According to r2SCAN+rVV10, NdPrTe$_{2}$ (space group R3m) has a density ρ of 6.95 g/cm^3, an E$_{hull}$ (compound itself excluded from the hull) of 1 meV per atom and a total density of states (TDOS) at E$_{F}$ of 0.31 per eV per atom.

According to DFT-r2SCAN, BaRhSiH (space group P4/nmm) has a density ρ of 5.50 g/cm^3, an E$_{hull}$ (compound itself excluded from the hull) of 37 meV per atom, a cohesive energy (E$_{coh}$) of 4.42 eV/atom and a total density of states (TDOS) at E$_{F}$ of 0.25 per eV per atom.